{"formula": "SiClF2* -> SiF2* + Cl* on δ-Ni2Si(100) with Ni termination, in the b < a < c setting", "xc": "r²SCAN+rVV10//rev-vdW-DF2", "remark": "not checked against measurements", "ΔE of reaction with adsorbates at infinite separation [eV]": 0.05}
{"formula": "CH3C* dissociation to CH2C* + H* at the (111) surface of rhodium", "xc": "rev-vdW-DF2", "remark": "not checked against measurements", "ΔE of reaction with adsorbates at infinite separation [eV]": 0.23}
{"formula": "the reaction C2H4* → CH2CH* + H* on Si/Ti-terminated C54-TiSi2(131) (axes a < b < c)", "xc": "RPBE//rev-vdW-DF2", "remark": "not checked against measurements", "ΔE of reaction with adsorbates at infinite separation [eV]": 0.16}
{"formula": "Al(CH3)3* + MoOCl4* → Al(CH3)3Cl* + MoOCl3* on Mo(110)", "xc": "rev-vdW-DF2", "remark": "this method puts whole depositions too far uphill; a pose with a barely broken bond is lower", "ΔE of reaction with adsorbates at infinite separation [eV]": 0.14}
{"formula": "*BN(C(CH3)(NCH3))(CH3) dissociation to *Me-amd + *B on Cu(111)", "case": "Me-amd: N,N'-dimethylacetamidinate", "xc": "r²SCAN+rVV10//rev-vdW-DF2", "remark": "not checked against measurements", "ΔE of reaction with adsorbates at infinite separation [eV]": 1.71}
{"formula": "clean Ru(0001)", "case": "reaction Ru(tmm)(CO)3 → Ru(tmm)(CO)2* + CO* (Ru(tmm)(CO)3 = tricarbonyl(trimethylenemethane)ruthenium) at a full inhibitor layer of 1,2,4-triazole (bound by triazole → C2H3N3*; 3.8 per nm²), less one molecule per cell,, 1.57 nm² surface unit cell", "xc": "rev-vdW-DF2//r²SCAN+rVV10", "remark": "not checked against measurements; the inhibitors move aside, over an unknown barrier", "reaction energy to the adsorbed products, relative to the separated reactants [eV]": -1.68}
{"formula": "Mo(NH)F3* → Mo(HF)NF2* on the Mo/N-terminated β-Mo2N(001) surface", "xc": "RPBE//rev-vdW-DF2", "remark": "this method puts whole depositions too far uphill", "ΔE of reaction with adsorbates at infinite separation [eV]": 1.62}
{"formula": "chlorine-passivated Si0.5Ge0.5(100)-2×1 surface with a single Cl bonded to every dimer atom", "case": "etch step (*Ge)(*Si)(*SiCl)GeCl + HCl(g) → (*Ge)(*SiCl)GeCl2 + *SiH (HCl breaking the Ge-Si back bond), at the Ge that starts bonded to Cl at 2.16, Si at 2.41, Si at 2.47 and Ge at 2.44 Å, whose 2.41 Å bond breaks, 1.22 nm² cell", "xc": "rev-vdW-DF2//r²SCAN+rVV10", "remark": "not checked against measurements; one random arrangement of the alloy; other bonds change too; the product probably lies well above its usual form", "energy of the product state with respect to the non-interacting reactants [eV]": 0.78}
{"formula": "the reaction SiH3OH* → SiH3* + OH* on Si-terminated Mo5Si3(110)", "xc": "optB88-vdW//rev-vdW-DF2", "remark": "not checked against measurements", "ΔE of reaction with adsorbates at infinite separation [eV]": -0.39}
{"formula": "a-Si3N4 with an areal density of 4.3 per nm² for NH2 and 4.3 per nm² for NH", "case": "reaction N-H* + MoCl5 → N-MoCl4* + HCl at a full inhibitor layer of trichloro(propyl)silane (bound by Si(nPr)Cl3 + H* → SiC3H7Cl2* + HCl; 2.6 per nm²), less one molecule per cell,, 1.16 nm² surface unit cell", "xc": "optB88-vdW//r²SCAN+rVV10", "remark": "not checked against measurements; its edge-sharing tetrahedra may be unusually reactive; one patch of a glass that a learned potential made; the separated products may be too high; the slab has a lower form", "net reaction energy with reactants and products at infinite separation [eV]": 0.00}
{"formula": "reaction SiCl3N(CH3)2* → N(CH3)2* + SiCl3* on Si-terminated MnP-type RhSi(011) (axes b < a < c)", "xc": "optB88-vdW//rev-vdW-DF2", "remark": "not checked against measurements", "ΔE of reaction with adsorbates at infinite separation [eV]": -0.69}
{"formula": "SiF3N(CH3)2* → N(CH3)2* + SiF3* on Si-terminated CoSi2(111)", "xc": "r²SCAN+rVV10//rev-vdW-DF2", "remark": "not checked against measurements", "ΔE of reaction with adsorbates at infinite separation [eV]": -0.86}
{"formula": "*SiF3I → *SiF3 + *I on TaSi2(10-12) (Si-terminated)", "xc": "RPBE//rev-vdW-DF2", "remark": "not checked against measurements; the surface itself rearranges", "ΔE of reaction with adsorbates at infinite separation [eV]": -0.78}
{"formula": "a-SiO2 with a surface OH coverage of 4.1 per nm²", "case": "reaction O-H* + SiH(NMe2)3 → O-SiH(NMe2)2* + HNMe2 (SiH(NMe2)3 = tris(dimethylamino)silane), 1.45 nm² surface unit cell", "xc": "r²SCAN+rVV10", "remark": "not checked against measurements; one patch of a glass that a learned potential made; the slab has a lower form", "reaction energy to the adsorbed products, relative to the separated reactants [eV]": -1.24, "net reaction energy with reactants and products at infinite separation [eV]": -0.98, "by-product desorption energy [eV]": 0.26}
{"formula": "reaction of adsorbed AlBr with adsorbed H to form adsorbed Al and adsorbed HBr on W(110)", "xc": "r²SCAN+rVV10//rev-vdW-DF2", "remark": "this method puts whole depositions too far uphill", "ΔE of reaction with adsorbates at infinite separation [eV]": 2.39}
{"formula": "Zn(C2H5)* + IrF6* → Zn(C2H5)F* + IrF5* on Ir(111)", "xc": "RPBE//rev-vdW-DF2", "remark": "this method puts whole depositions too far uphill", "ΔE of reaction with adsorbates at infinite separation [eV]": -0.34}
{"formula": "(2×1) Si(100) with Cl on every dimer atom, one each", "case": "etch step (*Ge)SiCl3 → *GeCl + SiCl2(g) (SiCl2 leaving; once the site has reacted with 2 Cl2; Ge in place of three of the site's Si neighbours), surface unit cell of 1.18 nm²", "xc": "ωB97M-V//r²SCAN+rVV10", "remark": "r2SCAN+rVV10 missed its lab check on desorption; includes the strain of a crowded layer", "energy change of reaction through to fully separated products [eV]": 1.18}
{"formula": "a-Al2O3 with a surface OH coverage of 7.2 per nm²", "case": "reaction O-[C4H12NSi]* + MoOCl4 → O-MoOCl3* + [C4H12NSi]Cl at a full inhibitor layer of bis(dimethylamino)dimethylsilane (bound by SiMe2(NMe2)2 + H* → SiC4H12N* + C2H7N; 1.8 per nm²), less one molecule per cell,, 1.11 nm² surface unit cell", "xc": "optB88-vdW//r²SCAN+rVV10", "remark": "not checked against measurements; one patch of a glass that a learned potential made; other bonds change too; the slab has a lower form", "reaction energy to the adsorbed products, relative to the separated reactants [eV]": -1.13, "net reaction energy with reactants and products at infinite separation [eV]": -0.15}
{"formula": "surface reaction CH2OH_ads → CHOH_ads + H_ads on Ti5Si3(0001), Si/Ti termination", "xc": "RPBE//rev-vdW-DF2", "remark": "not checked against measurements; its magnetic state may differ from rev-vdW-DF2's; the program warned about an electronic state", "ΔE of reaction with adsorbates at infinite separation [eV]": -0.61}
{"formula": "WF5_ads → WF4_ads + F_ads on silicon-terminated tetragonal WSi2(112)", "xc": "rev-vdW-DF2", "remark": "this method puts whole depositions too far uphill", "ΔE of reaction with adsorbates at infinite separation [eV]": -0.78}
{"formula": "CCC(ads) → C2(ads) + C(ads) on mixed-terminated (Al/Sc) Al3Sc(111)", "xc": "optB88-vdW//rev-vdW-DF2", "remark": "not checked against measurements; an adsorbed atom has sunk below the surface; the surface itself rearranges", "ΔE of reaction with adsorbates at infinite separation [eV]": -0.55}
{"formula": "reaction cyclo[CH(SiI)CHCHCHCH]* → (Cp)* + SiI* on Sc/Si-terminated ScSi(010) (axes c < a < b)", "xc": "rev-vdW-DF2", "remark": "not checked against measurements; the program warned about an electronic state", "ΔE of reaction with adsorbates at infinite separation [eV]": -2.09}
{"formula": "reaction AlH(N(CH3)2)2* → Al(N(CH3)2)2* + H* on Al-terminated θ-CuAl2(001)", "xc": "rev-vdW-DF2", "remark": "this method puts whole depositions too far uphill", "ΔE of reaction with adsorbates at infinite separation [eV]": 0.41}
{"formula": "amorphous MoO3 with 4.1 OH per nm² (a model of molybdenum's native oxide)", "case": "reaction [C4H9S]* + MoO2Cl2 → Cl* + [C4H9S]MoO2Cl at a full inhibitor layer of butanethiol (bound by BuSH + OH* → C4H9S* + H2O; 4.1 per nm²), less one molecule per cell,, 1.46 nm² cell", "xc": "r²SCAN+rVV10", "remark": "not checked against measurements; in the adsorbed product the ligand only bridges to the surface; one patch of a glass that a learned potential made", "reaction energy to the adsorbed products, relative to the separated reactants [eV]": -0.02}